{"formula": "orthorhombic GaIn2Sb3", "sg": "Imm2, #44", "xc": "DFT-LDA", "remark": "doubtful", "ΘD (elastic) [K]": 211.0}
{"formula": "Co", "sg": "Fm-3m", "xc": "DFT-LDA", "ΘD (elastic) [K]": 568.5, "expt.": "Debye temperature 410 K (cubic)"}
{"formula": "orthorhombic AgYLiP2", "sg": "Pmmm, #47", "xc": "vdW-DF-cx", "ΘD (elastic) [K]": 316.2}
{"formula": "inverse Heusler CoMn2Si", "xc": "DFT (PBE)", "ΘD (elastic) [K]": 553.5}
{"formula": "monoclinic AlSc2YN4", "sg": "P2/m, #10", "xc": "r2SCAN meta-GGA", "ΘD (elastic) [K]": 786.8}
{"formula": "Sr2HfSnO6", "sg": "C2/m", "xc": "DFT (PBE)", "ΘD (elastic) [K]": 459.4}
{"formula": "trigonal Al3PAsSb", "sg": "P3m1, #156", "xc": "r2SCAN meta-GGA", "ΘD (elastic) [K]": 392.2}
{"formula": "monoclinic Al6P4SbAs", "sg": "Cm, #8", "xc": "PET-OMAD-S+D3(BJ) (machine-learned potential)", "ΘD (elastic) [K]": 419.6}
{"formula": "orthorhombic Mn2Zn2N", "sg": "Cmmm, #65", "xc": "PET-OMat-S (machine-learned potential)", "remark": "doubtful: it relaxed to a cell whose proportions differ from the given one's by over 8%", "ΘD (elastic) [K]": 343.2}
{"formula": "w-BN", "sg": "P63mc", "xc": "DFT (PBEsol)", "ΘD (elastic) [K]": 1908, "expt.": "Debye temperature 1400 K (wurtzite, 300 K)"}
{"formula": "Zn6Se5Te", "sg": "P3m1", "xc": "DFT (PBE)", "ΘD (elastic) [K]": 254.5}
{"formula": "In2Al2PSbAs2", "sg": "C2", "xc": "PET-OMAD-S (machine-learned potential)", "ΘD (elastic) [K]": 276.9}
{"formula": "L12 MnPt3", "sg": "Pm-3m", "xc": "DFT (PBE)", "ΘD (elastic) [K]": 306.9}
{"formula": "TiHfCN", "sg": "P4/mmm", "xc": "DFT (PBE)", "ΘD (elastic) [K]": 673.6}
{"formula": "MgY", "sg": "P-6m2", "xc": "PET-OMat-S (machine-learned potential)", "ΘD (elastic) [K]": 235.5}
{"formula": "rhombohedral ScGa3O6", "sg": "R3, #146", "case": "same cell size and shape as Ga3AlO6", "xc": "r2SCAN meta-GGA", "ΘD (elastic) [K]": 662.4}
{"formula": "hexagonal VB2", "sg": "P6/mmm, #191", "case": "same cell size and shape as TaB2", "xc": "DFT (PBE)", "ΘD (elastic) [K]": 879.7, "expt.": "unstrained VB2 (P6/mmm): Debye temperature 810 K (calorimetric, low temperature, acoustic modes only convention, low-temperature heat capacity)"}
{"formula": "cubic AuCo3", "sg": "Pm-3m, #221", "xc": "AM05", "ΘD (elastic) [K]": 391.9}
{"formula": "tetragonal TiHfN2", "sg": "P4/mmm, #123", "xc": "DFT (PBEsol)", "ΘD (elastic) [K]": 648.4}
{"formula": "HfMo2N3", "sg": "Cm", "xc": "PET-MAD-S 1.6 (machine-learned potential)", "ΘD (elastic) [K]": 565.4}
{"formula": "monoclinic Sn2Ge3Si3", "sg": "Pm, #6", "xc": "PET-OMAD-S (machine-learned potential)", "ΘD (elastic) [K]": 300.8}
{"formula": "monoclinic AlInB2N4", "sg": "Pm, #6", "xc": "DFT (PBE)", "ΘD (elastic) [K]": 622.9}
{"formula": "orthorhombic AlGaInP3", "sg": "Imm2, #44", "xc": "GFN1-xTB (tight binding)", "ΘD (elastic) [K]": 354.7}
{"formula": "tetragonal Zn2CdMgTe4", "sg": "P-4m2, #115", "xc": "DFT (PBE)", "ΘD (elastic) [K]": 190.7}
{"formula": "hexagonal AlGaIn2O6", "sg": "P-6m2, #187", "xc": "PBEsol+D3(BJ)-ATM", "ΘD (elastic) [K]": 545.1}
{"formula": "rhombohedral Sn3Ge3N8", "sg": "R-3m, #166", "xc": "DFT (PBE)", "ΘD (elastic) [K]": 609.0}
{"formula": "B2 FeCo", "sg": "Pm-3m, #221", "xc": "DFT-LDA", "ΘD (elastic) [K]": 507.4}
{"formula": "orthorhombic VZrNbN3", "sg": "Fmm2, #42", "xc": "MACE-MPA-0 (machine-learned potential)", "ΘD (elastic) [K]": 559.3}
{"formula": "orthorhombic SiSn", "sg": "Pmma, #51", "xc": "GFN1-xTB (tight binding)", "ΘD (elastic) [K]": 242.4}
{"formula": "TaNbRu5Co", "sg": "Immm", "xc": "DFT (PBE)", "ΘD (elastic) [K]": 437.8}
{"formula": "cubic Ti2LaKO6", "sg": "Fm-3m, #225", "xc": "MACE-MPA-0 (machine-learned potential)", "ΘD (elastic) [K]": 657.2}
{"formula": "perovskite-type RbNbO3", "sg": "Amm2", "xc": "DFT (PBEsol)", "ΘD (elastic) [K]": 424.1}